## monoclinic HfO2 [P21/c, No. 14], vacancy-La pair (VO–LaHf), charge 0, spin 1/2, on the O site with 3 Hf at a mean 2.08 Å, about C1 symmetry, nucleus: O with 4 Hf at 2.12 to 2.29 Å, 2.12 Å from the atom with the most spin
PBEsol on HSE06 geometries results
isotropic hyperfine interaction with the oxygen-17 nucleus: -20.0 MHz
¹⁷O anisotropic hfi parameter (A∥ − a)/2: -2.00 MHz
nuclear quadrupole coupling constant of ¹⁷O: -0.96 MHz
Voronoi spin population of the atom: 0.016 electrons

## α-quartz SiO2 [P3221, No. 154], N-As pair (NO–AsSi), charge +1, spin 1/2, about C1 symmetry, nucleus: O with 2 Si at 1.60 to 1.62 Å, 2.67 Å from the atom with the most spin
DFT-HSE06 results
isotropic hyperfine interaction with the oxygen-17 nucleus: -2.57 MHz
¹⁷O anisotropic hfi parameter (A∥ − a)/2: -7.82 MHz
nuclear quadrupole coupling constant of ¹⁷O: -5.32 MHz
η_EFG: 0.38
Voronoi spin population of the atom: 0.041 electrons
site-projected net spin of s character (PAW sphere): 0.001 electrons

## alpha-Al2O3 [R-3c, No. 167], Y at the Al position (YAl), charge +1, spin 1/2, about C1 symmetry, nucleus: O with 3 Al at 1.86 to 1.95 Å and 1 Y at 2.14 Å, 2.25 Å from the atom with the most spin
DD-PBE0 on HSE06 geometries results
isotropic hyperfine interaction with the oxygen-17 nucleus: -45.9 MHz
¹⁷O anisotropic hfi parameter (A∥ − a)/2: -31.9 MHz
nuclear quadrupole coupling constant of ¹⁷O: -2.86 MHz
Voronoi spin population of the atom: 0.182 electrons

## wurtzite ZnO [P63mc, No. 186], native O interstitial (O_i), charge +1, spin 1/2, about C1 symmetry, nucleus: O with 4 Zn at 1.92 to 1.99 Å, 2.82 Å from the atom with the most spin, mean of 2 alike
PBEsol on HSE06 geometries results
isotropic hyperfine interaction with the oxygen-17 nucleus: -5.99 MHz
¹⁷O anisotropic hfi parameter (A∥ − a)/2: -5.98 MHz
nuclear quadrupole coupling constant of ¹⁷O: -0.75 MHz
Voronoi spin population of the atom: 0.036 electrons

## monoclinic ZrO2 [P21/c], Fe on Zr's site, charge +1, spin 5/2, about C1 symmetry, nucleus: O with 1 Fe at 1.87 Å and 2 Zr at 2.11 Å, 1.87 Å from the atom with the most spin
r2SCAN on HSE06 geometries results
remark: in a test radical the isotropic part was over 25% off the all-electron value
isotropic hyperfine interaction with the oxygen-17 nucleus: -3.93 MHz
¹⁷O anisotropic hfi parameter (A∥ − a)/2: 2.63 MHz

## indium gallium zinc oxide InGaZnO4 [P2/m, No. 10], O-Al pair (O_i–Al_Ga), Ga and Zn ordered in rows, charge +1, spin 1/2, about Cs symmetry, nucleus: O with 1 Zn at 2.00 Å and 3 In at 2.15 to 2.18 Å, 3.77 Å from the atom with the most spin, mean of 2 alike
DFT-HSE06 results
isotropic hyperfine interaction with the oxygen-17 nucleus: -5.32 MHz
¹⁷O anisotropic hfi parameter (A∥ − a)/2: -4.86 MHz
nuclear quadrupole coupling constant of ¹⁷O: 0.81 MHz
η_EFG: 0.67
Voronoi spin population of the atom: 0.027 electrons
site-projected net spin of s character (PAW sphere): 0.001 electrons

## ordered Hf0.5Zr0.5O2 [Pc, No. 7], C at the O position (CO), polar orthorhombic phase, Hf and Zr in alternate (001) planes, charge -1, spin 1/2, on the O site with 2 Hf and 2 Zr at a mean 2.19 Å, about C1 symmetry, nucleus: O with 2 Hf at 2.13 to 2.23 Å and 2 Zr at 2.17 to 2.28 Å, 2.55 Å from the atom with the most spin
DFT-HSE06 results
remark: this charge is never the stable one
isotropic hyperfine interaction with the oxygen-17 nucleus: -22.6 MHz
¹⁷O anisotropic hfi parameter (A∥ − a)/2: -8.48 MHz
nuclear quadrupole coupling constant of ¹⁷O: 1.09 MHz
η_EFG: 0.87
Voronoi spin population of the atom: 0.056 electrons
site-projected net spin of s character (PAW sphere): 0.003 electrons

## bixbyite Y2O3, O-site vacancy (VO), charge +1, spin 1/2, about C1 symmetry, nucleus: O with 4 Y at 2.21 to 2.37 Å, 2.21 Å from the atom with the most spin
DFT-HSE06 results
isotropic hyperfine interaction with the oxygen-17 nucleus: -11.3 MHz
¹⁷O anisotropic hfi parameter (A∥ − a)/2: -3.04 MHz
nuclear quadrupole coupling constant of ¹⁷O: 0.84 MHz
η_EFG: 0.51
Voronoi spin population of the atom: 0.048 electrons
site-projected net spin of s character (PAW sphere): 0.001 electrons

## hexagonal La2O3 [P-3m1], vacancy of O next to interstitial H, charge -2, spin 3/2, on the O site with 4 La at a mean 2.39 Å, about C3v symmetry, nucleus: O with 4 La at 2.33 to 2.43 Å, 4.65 Å from the atom with the most spin, mean of 6 alike
PBEsol on HSE06 geometries results
remark: the ground state is unsure
isotropic hyperfine interaction with the oxygen-17 nucleus: -0.34 MHz
¹⁷O anisotropic hfi parameter (A∥ − a)/2: -0.46 MHz
nuclear quadrupole coupling constant of ¹⁷O: 0.57 MHz
Voronoi spin population of the atom: 0.039 electrons

## β-Ga2O3, interstitial N (N_i), charge +1, spin 1, about Cs symmetry, nucleus: O with 3 Ga at 1.84 to 1.94 Å, 3.4 Å from the atom with the most spin, mean of 2 alike
DD-PBE0 on HSE06 geometries results
isotropic hyperfine interaction with the oxygen-17 nucleus: -3.90 MHz
¹⁷O anisotropic hfi parameter (A∥ − a)/2: -1.34 MHz
nuclear quadrupole coupling constant of ¹⁷O: 5.78 MHz
Voronoi spin population of the atom: 0.013 electrons

## wurtzite GaN, vacancy-O pair (VGa–ON), charge -1, spin 1/2, about C1 symmetry, nucleus: O with 3 Ga at 1.89 to 1.90 Å, part of the defect, 3.63 Å from the atom with the most spin
PBEsol on HSE06 geometries results
isotropic hyperfine interaction with the oxygen-17 nucleus: 0.80 MHz
¹⁷O anisotropic hfi parameter (A∥ − a)/2: -0.23 MHz
nuclear quadrupole coupling constant of ¹⁷O: 5.95 MHz
Voronoi spin population of the atom: 0.001 electrons

## rutile GeO2 [P42/mnm, No. 136], Ge-site vacancy (VGe), charge -1, spin 1/2, about Cs symmetry, nucleus: O with 1 O at 1.33 Å and 2 Ge at 1.93 to 2.03 Å, 1.33 Å from the atom with the most spin
PBEsol on HSE06 geometries results
remark: the state is in doubt
isotropic hyperfine interaction with the oxygen-17 nucleus: -8.71 MHz
¹⁷O anisotropic hfi parameter (A∥ − a)/2: -32.2 MHz
nuclear quadrupole coupling constant of ¹⁷O: -11.7 MHz
Voronoi spin population of the atom: 0.178 electrons

## bixbyite In2O3 [Ia-3, No. 206], O-H pair (O_i–H_i), charge 0, spin 1/2, about C1 symmetry, nucleus: O with 2 In at 2.13 to 2.18 Å and 1 O at 2.42 Å, part of the defect and with the most spin
PBEsol on HSE06 geometries results
remark: this charge is never the stable one
isotropic hyperfine interaction with the oxygen-17 nucleus: -23.4 MHz
¹⁷O anisotropic hfi parameter (A∥ − a)/2: -92.0 MHz
nuclear quadrupole coupling constant of ¹⁷O: -10.2 MHz
Voronoi spin population of the atom: 0.615 electrons